DFT results

compound & space group & system & method & remark & result & experiment \\
\hline
Sc₅TiN₆(131) & C2/m & - & r2SCAN meta-GGA & - & work function Φ 2.55 eV & - \\
Co5Ni & P-62m & - & r2SCAN meta-GGA & - & formation enthalpy 0.01 eV/atom & - \\
ScCu₂P₂(101̄1) & P3̄m1 & - & r2SCAN meta-GGA & - & surface energy per unit area 0.80 J/m² & - \\
AuBe5-type ZrNi₅ & F4̄3m & - & r2SCAN+DMFT at 600 K with a fixed double counting, paramagnetic, with an assumed rate for phonons & with mostly assumed scattering & dc resistivity ρ at T = 600 K (DMFT) 66 micro-ohm cm & - \\
CsMnH₃ & P6₃/mmc & - & r2SCAN meta-GGA & - & calculated Kane energy at the minimum direct band gap 0.00 eV & - \\
wurtzite CdS & - & - & Boltzmann equation in r2SCAN & - & proportion of κ_L due to wave-like phonon tunnelling at 300 K (Boltzmann equation, r2SCAN) 0.30 %; max/min LTC anisotropy at 300 K (DFT-r2SCAN + BTE) 1.09; minimum principal component of κ_ph(300 K) from the BTE at the r²SCAN level 12.95 W/m-K; r2SCAN BTE mode-averaged phonon linewidth normalized by frequency at 300 K 0.77 %; average lattice thermal conductivity at 300 K (r2SCAN) 13.3 W/m-K & thermal conductivity 20 W/(m K) (300 K, approximate) \\
CaSc₃AsSe₃ & Pm3̄m & - & DFT (PBEsol) & - & elastic shear modulus 52 GPa; elastic modulus (E) 128 GPa & - \\
HfSiSe & P4/nmm & - & r2SCAN, for the best-conducting or the mean polarisation & above a zero of ε1 at 1.51 eV that is too damped to count & E_pl of the lowest plasmon mode (best-conducting or average polarization) 19.73 eV & - \\
InTe & Pm3̄m & - & r2SCAN+rVV10 & - & elastic shear modulus 6 GPa; elastic modulus (E) 18 GPa & - \\
Al4(P2S6)3 & C2 & - & HSE06 hybrid DFT & - & calculated electronic band gap 3.21 eV & - \\
CaLaCrTiO6 & Pc & (11-3) surface & r2SCAN+U & - & surface energy per unit area 1.42 J/m² & - \\
AgZn₂GaSe₄ & I4̄2m & - & r2SCAN meta-GGA & - & a-axis lattice thermal conductivity at 300 K (r2SCAN, phonon BTE) 3.14 W/m-K; lattice contribution to the thermal conductivity along b at 300 K (Boltzmann transport, r2SCAN meta-GGA) 3.14 W/m-K; κ_L along c at 300 K (r2SCAN-BTE) 3.05 W/m-K; phonon mean-free-path at a normalised accumulated thermal conductivity of 0.5 at 300 K (Peierls–Boltzmann equation, r²SCAN) 71.0 nm; r2SCAN-BTE orientationally averaged lattice thermal conductivity at 300 K in the isotopically pure limit 3.15 W/m-K; four-phonon (4ph) share of scattering among the phonons responsible for heat transport at 300 K from the Peierls–Boltzmann equation in r2SCAN 21.0 % & - \\